Simulation summary

r2SCAN+rVV10 run on α-cristobalite SiO2(101) with 4.9 single Si-OH groups per nm², reaction O-Co(iPr-amd)* + HCOOH → O-Co(O2CH)* + HiPr-amd (co-reactant's ligand exchange; following O-H* + Co(iPr-amd)2 → O-Co(iPr-amd)* + HiPr-amd; the grafted Co is bonded to one O and one OH of the surface; iPr-amd = N,N'-diisopropylacetamidinato), 1.63 nm² supercell (remark: the reference surface isn't in its lowest form; the reference surface relaxed to a lower form) finished: d(H–N) at the TS (bond formed) = 1.64 Å, d(Co–O) at the TS (bond formed) = 2.88 Å, transition-state interatomic distance of the O–H bond broken in the reaction = 1.03 Å, transition-state interatomic distance of the Co–N bond broken in the reaction, smaller of two values = 2.04 Å, TS bond length of the longer of the two Co–N bonds that are cleaved = 2.06 Å, lower limit of the transition-state imaginary frequency = 53 cm⁻¹
r2SCAN+rVV10 run on OH/H-terminated Si(100)-(2×1) (one of each per dimer, all OH on the same side of the dimer row), reaction O-H* + O-Ti(NMe2)3* → (O)2Ti(NMe2)2* + HNMe2 (later ligand exchange; following O-H* + Ti(NMe2)4 → O-Ti(NMe2)3* + HNMe2; the grafted Ti is bonded to one O of the surface), cell area 1.18 nm² (remark: the saddle covers only part of the step) finished: TS bond length of the new H-N bond = 1.08 Å, TS bond length of the new Ti-O bond = 3.08 Å, saddle-point distance R(O···H) of the bond broken in the reaction = 1.54 Å, saddle-point distance R(Ti···N) of the bond broken in the reaction = 2.13 Å
r2SCAN+rVV10 run on single sheet of h-BN, reaction H2O → OH* + H* (dissociative adsorption), cell area 1.35 nm² finished: TS bond length of the new H-N bond = 1.21 Å, TS bond length of the new O-B bond = 1.62 Å, saddle-point distance R(H···O) of the bond broken in the reaction = 1.34 Å, lower limit of the transition-state imaginary vibrational frequency = 1066 cm⁻¹
r2SCAN+rVV10 run on pristine Ta(110) surface, reaction NMe2* + H* → HNMe2 (ligand's removal by adsorbed hydrogen; following HNMe2 → NMe2* + H*), 1.23 nm² supercell finished: d(H–N) at the TS (bond formed) = 1.41 Å, length of the shortest of 3 scissile H–Ta bonds in the TS geometry = 2.00 Å, length of the longest of 3 scissile H–Ta bonds in the TS geometry = 2.64 Å, transition-state interatomic distance of the N–Ta bond broken in the reaction, smaller of two values = 2.12 Å, TS bond length of the longer of the two N–Ta bonds that are cleaved = 3.91 Å, lower limit of the transition-state imaginary frequency = 1350 cm⁻¹